DFT results

r²SCAN+rVV10 predicts that Cr4Zr3Se12 (#164) has a mass density of 5.46 g cm⁻³ and a cohesive energy of 4.57 eV per atom.
r²SCAN+rVV10 predicts that ZnAl2SnO6 (#4) has a mass density of 5.42 g cm⁻³, a formation energy ΔEcp relative to the most competing phases of 117 meV per atom and a cohesive energy of 5.51 eV per atom.
DFT-r2SCAN predicts that YNb2Al4 (#139) has a mass density of 4.90 g cm⁻³, a formation energy ΔEcp relative to the most competing phases of 0 meV per atom, a cohesive energy of 4.96 eV per atom and an electronic DOS g(EF) of 0.44 per eV per atom.
DFT-r2SCAN predicts that CsNa2LaBi2 (#59) has a mass density of 4.99 g cm⁻³ and a cohesive energy of 2.63 eV per atom.
DFT-r2SCAN predicts that CaAg2WS4 (#2) has a mass density of 5.64 g cm⁻³, a formation energy ΔEcp relative to the most competing phases of 67 meV per atom and a cohesive energy of 4.39 eV per atom.
r²SCAN+rVV10 gives Cu2ZnAs2 (#137) a mass density of 6.44 g cm⁻³, a formation energy ΔEcp relative to the most competing phases of 143 meV per atom, a cohesive energy of 3.19 eV per atom and an electronic DOS g(EF) of 0.45 per eV per atom.
r²SCAN+U gives Cu2SiO4 (#134) a mass density of 4.69 g cm⁻³ and a formation energy ΔEcp relative to the most competing phases of 102 meV per atom.
DFT-r2SCAN gives HfNbSi2 (Pmn21) a mass density of 8.45 g cm⁻³, a formation energy ΔEcp relative to the most competing phases of 70 meV per atom, a cohesive energy of 6.26 eV per atom and an electronic DOS g(EF) of 0.40 per eV per atom.
r²SCAN+rVV10 predicts that ZnRh2SiS6 (#92) has a mass density of 4.62 g cm⁻³, a formation energy ΔEcp relative to the most competing phases of -1 meV per atom and a cohesive energy of 4.41 eV per atom.
r²SCAN+U gives MgFe4O5 (#20) a mass density of 4.63 g cm⁻³ and a formation energy ΔEcp relative to the most competing phases of 57 meV per atom.
DFT-r2SCAN predicts that IrCuSi2 (C2/m) has a mass density of 9.18 g cm⁻³, a formation energy ΔEcp relative to the most competing phases of 81 meV per atom, a cohesive energy of 5.48 eV per atom and an electronic DOS g(EF) of 0.19 per eV per atom.
When GeO2 (amorphous, vitreous) is measured, the density is 3.637 g/cm³ (298 K). When GeO2 (tetragonal, P42/mnm) is measured, the cohesive energy is 4.9919 eV per atom (0 K). r²SCAN+rVV10 predicts that germania (GeO2) (#92) (spin polarisation off) has a mass density of 4.14 g cm⁻³ and a cohesive energy of 5.03 eV per atom.
As measured, Cr2GeC (P63/mmc) has a density of 6.88 g/cm³ (theoretical density from lattice parameters). DFT-r2SCAN predicts that chromium germanium carbide MAX phase has a mass density of 6.57 g cm⁻³, a formation energy ΔEcp relative to the most competing phases of -10 meV per atom, a cohesive energy of 4.66 eV per atom and an electronic DOS g(EF) of 0.71 per eV per atom.
DFT-r2SCAN predicts that Zr2TiO6 (#2) has a mass density of 4.51 g cm⁻³, a formation energy ΔEcp relative to the most competing phases of 55 meV per atom and a cohesive energy of 7.23 eV per atom.
DFT-r2SCAN predicts that InZr2SiN5 (#130) has a mass density of 6.23 g cm⁻³, a formation energy ΔEcp relative to the most competing phases of 175 meV per atom and a cohesive energy of 5.83 eV per atom.
r²SCAN+rVV10 gives Cd3SnP2S2 (#122) a mass density of 4.81 g cm⁻³, a formation energy ΔEcp relative to the most competing phases of 1 meV per atom and a cohesive energy of 3.06 eV per atom.
DFT-r2SCAN gives Ti3W4B8 (#71) a mass density of 10.70 g cm⁻³, a formation energy ΔEcp relative to the most competing phases of 8 meV per atom, a cohesive energy of 7.13 eV per atom and an electronic DOS g(EF) of 0.21 per eV per atom.
DFT-r2SCAN gives In2NbO3 (#4) a mass density of 6.17 g cm⁻³, a formation energy ΔEcp relative to the most competing phases of 45 meV per atom, a cohesive energy of 5.21 eV per atom and an electronic DOS g(EF) of 0.14 per eV per atom.
DFT-r2SCAN predicts that Nb2MnCoSi2 (#189) has a mass density of 7.05 g cm⁻³, a cohesive energy of 5.62 eV per atom and an electronic DOS g(EF) of 0.434 per eV per atom.
r²SCAN+rVV10 gives Hg2OS (#1) a mass density of 8.95 g cm⁻³, a formation energy ΔEcp relative to the most competing phases of 14 meV per atom, a cohesive energy of 2.40 eV per atom and an electronic DOS g(EF) of 0.05 per eV per atom.
r²SCAN+rVV10 gives Hg3Cd4Te6I2 (#8) a mass density of 6.41 g cm⁻³, a formation energy ΔEcp relative to the most competing phases of 26 meV per atom and a cohesive energy of 2.09 eV per atom.
DFT-r2SCAN gives Cu2ZrRuO6 (#31) a mass density of 6.33 g cm⁻³, a formation energy ΔEcp relative to the most competing phases of 78 meV per atom and a cohesive energy of 5.39 eV per atom.
DFT-r2SCAN predicts that Ca5GeP2 (#57) has a mass density of 2.53 g cm⁻³, a formation energy ΔEcp relative to the most competing phases of 48 meV per atom and a cohesive energy of 3.69 eV per atom.
DFT-r2SCAN gives SrCrSnAs2 (C2/m) a mass density of 5.25 g cm⁻³, a formation energy ΔEcp relative to the most competing phases of 109 meV per atom, a cohesive energy of 3.44 eV per atom and an electronic DOS g(EF) of 0.38 per eV per atom.
r²SCAN+rVV10 gives GaSnSbSe5 (#2) a mass density of 5.47 g cm⁻³, a formation energy ΔEcp relative to the most competing phases of 10 meV per atom and a cohesive energy of 3.31 eV per atom.
r²SCAN+rVV10 gives InAlNbSe5 (#1) a mass density of 5.17 g cm⁻³, a formation energy ΔEcp relative to the most competing phases of 49 meV per atom, a cohesive energy of 4.19 eV per atom and an electronic DOS g(EF) of 0.23 per eV per atom.
DFT-r2SCAN predicts that MgSi3 (#147) has a mass density of 2.28 g cm⁻³, a formation energy ΔEcp relative to the most competing phases of 205 meV per atom, a cohesive energy of 3.80 eV per atom and an electronic DOS g(EF) of 0.19 per eV per atom.
vdW-DF-cx gives Ge6As2Te9 (#160) a mass density of 5.71 g cm⁻³, a formation energy ΔEcp relative to the most competing phases of 165 meV per atom and an electronic DOS g(EF) of 0.10 per eV per atom.
DFT-PBEsol predicts that Mn2VGa (#225) has a mass density of 8.12 g cm⁻³ and an electronic DOS g(EF) of 0.80 per eV per atom.
r²SCAN+rVV10 predicts that NaHgAs (#216) has a mass density of 7.12 g cm⁻³, a formation energy ΔEcp relative to the most competing phases of 38 meV per atom, a cohesive energy of 1.95 eV per atom and an electronic DOS g(EF) of 0.01 per eV per atom.
r²SCAN+U+rVV10 predicts that CrSnF7 (#67) has a mass density of 4.89 g cm⁻³ and a formation energy ΔEcp relative to the most competing phases of 33 meV per atom.
DFT-r2SCAN predicts that W4MnSi2 (#5) has a mass density of 14.29 g cm⁻³, a formation energy ΔEcp relative to the most competing phases of 55 meV per atom, a cohesive energy of 6.47 eV per atom and an electronic DOS g(EF) of 0.48 per eV per atom.